Computed values

TiTl2O3 (Pnma, No. 62) was studied in DFT-r2SCAN, where its lattice thermal conductivity κa at room temperature from r2SCAN BTE calculations equals 0.82 W/mK, its b-axis κl at room temperature obtained by solving the BTE with the r²SCAN functional equals 1.49 W/mK, its κL,c(300 K) from DFT (r2SCAN) + phonon BTE equals 0.82 W/mK, its cutoff MFP giving half of the total lattice thermal conductivity at room temperature by the BTE with the r2SCAN meta-GGA equals 5.0 nm, its isotope-pure κph at room temperature, averaged over directions (BTE, r2SCAN) equals 1.05 W/mK and its Γ_4ph/Γ_total of heat-carrying phonons at room temperature (r2SCAN, BTE) equals 18.0 %. cubic NbBaO3 was studied in DFT-r2SCAN, where its twice the first moment of the Eliashberg function α²F(ω) equals 474 meV² and its logarithmic moment ω_log of the Eliashberg spectral function at the r2SCAN level, after any spin-orbit correction equals 38.2 meV. Within DFT-HSE06, InAlB2O6 (R-3, No. 148) is found to have a lattice thermal conductivity along the most conductive direction at room temperature from the Boltzmann transport equation with HSE06 of 18.69 W/mK. Within Boltzmann equation in the hybrid HSE06, VMgO3 (Cmcm, No. 63) (temperature: 300) is found to have a mean relative phonon linewidth at room temperature (BTE, HSE06) of 1.51 % and an off-diagonal share of the lattice thermal conductivity at room temperature in an HSE06 BTE calculation of 2.14 %.